Computed values

When tetragonal Hg₂CuBS₄ [I4̄] is calculated with r²SCAN, the electrons per atom (filled shells, Cu 3d) is 9.8, the band centre from the valence band top (filled shells, Cu 3d) is -1.61 eV, the electrons per atom (filled shells, Hg 5d) is 10, the band centre from the valence band top (filled shells, Hg 5d) is -7.11 eV, the electrons per atom (filled shells, B 2p) is 2.3 and the electrons per atom (filled shells, S 3p) is 4.7. We ran r²SCAN on tetragonal Ce₃Ra₄O₁₀ [I4/mmm] and found that its electrons per atom (filled shells, Ce 5d) is 1.6, its band centre from the valence band top (filled shells, Ce 5d) is -2.33 eV, its electrons per atom (filled shells, Ce 4f) is 0.9, its band centre from the valence band top (filled shells, Ce 4f) is -0.97 eV, its electrons per atom (filled shells, O 2p) is 4.9 and its band centre from the valence band top (filled shells, O 2p) is -1.40 eV. When cubic CdAg [Pm3̄m] is calculated with r²SCAN, the electrons per atom (filled shells, Ag 4d) is 9.9, the band centre from the Fermi level (filled shells, Ag 4d) is -5.18 eV, the electrons per atom (filled shells, Cd 4d) is 10 and the band centre from the Fermi level (filled shells, Cd 4d) is -9.44 eV. We ran r²SCAN on monoclinic Al₅Ga₆ [C2/m] and found that its electrons per atom (filled shells, Ga 4s) is 1.2, its band centre from the Fermi level (filled shells, Ga 4s) is -5.65 eV, its electrons per atom (filled shells, Ga 4p) is 1.9, its band centre from the Fermi level (filled shells, Ga 4p) is -4.06 eV, its electrons per atom (filled shells, Al 3p) is 1.9 and its band centre from the Fermi level (filled shells, Al 3p) is -4.64 eV. We ran r2SCAN+rVV10 on Ba6Ga2NF [Fm-3m] and found that its electrons per atom (filled shells, Ba 5p) is 6.0, its band centre from the Fermi level (filled shells, Ba 5p) is -14.08 eV, its electrons per atom (filled shells, Ga 4s) is 1.7, its band centre from the Fermi level (filled shells, Ga 4s) is -5.16 eV, its electrons per atom (filled shells, Ga 4p) is 3.2 and its band centre from the Fermi level (filled shells, Ga 4p) is -0.58 eV. We ran r²SCAN on tetragonal AlGa₅Zn [P4/mmm] and found that its electrons per atom (filled shells, Al 3p) is 1.8 and its band centre from the Fermi level (filled shells, Al 3p) is -5.05 eV. When Ti3Ga2Al [C2/c] is calculated with r²SCAN, the electrons per atom (filled shells, Al 3p) is 2.3 and the band centre from the Fermi level (filled shells, Al 3p) is -2.87 eV. We ran r²SCAN on monoclinic CdRb₃B₅O₁₀ [P2₁/c] and found that its electrons per atom (filled shells, Rb 4p) is 6.0, its band centre from the valence band top (filled shells, Rb 4p) is -8.78 eV, its electrons per atom (filled shells, Cd 4d) is 9.9, its band centre from the valence band top (filled shells, Cd 4d) is -6.00 eV, its electrons per atom (filled shells, B 2p) is 1.1 and its band centre from the valence band top (filled shells, B 2p) is -4.67 eV.